{"compound": "silicon", "system": "N–Au defect pair (NSi–AuSi), charge -1, Cs symmetry, local vibrational mode: the 2nd highest of 2", "method": "r2SCAN", "Δω_harm (¹⁴N → ¹⁵N at the defect N) [cm⁻¹]": -17.2, "isotopic shift Δν in the harmonic approximation (³⁰Si relative to ²⁸Si at a site 1.84 Å from the N of the defect) [cm⁻¹]": -2.6}
{"compound": "4H-silicon carbide", "space_group": "P6_3mc", "system": "C–Al defect pair (C_i–Al_Si), 4H polytype, charge -1, Cs symmetry, local vibrational mode: the highest of 2, mainly a stretch of C-C", "method": "r2SCAN", "Δω_harm (¹²C→¹³C at defect C) [cm⁻¹]": -29.8, "change in harmonic wavenumber when one carbon-12 atom 1.35 Å from the defect's carbon is replaced by carbon-13 [cm⁻¹]": -29.8}
{"compound": "monoclinic hafnium oxide", "system": "H–Si defect pair (H_i–Si_Hf), charge -1, C1 symmetry, local vibrational mode: the 3rd highest of 6", "method": "r2SCAN", "remark": "its lab check passed, but had no case like this", "isotopic shift Δν in the harmonic approximation (³⁰Si relative to ²⁸Si at the Si atom of the defect) [cm⁻¹]": -2.6}
{"compound": "α-quartz silica", "system": "vacancy–C defect pair (VO–CSi), charge +2, C1 symmetry, local vibrational mode: the 2nd highest of 2 found about its light atoms", "method": "r2SCAN", "remark": "its lab check passed, but had no case like this; further local modes may be missing", "Δω_harm (¹²C→¹³C at defect C) [cm⁻¹]": -38.8}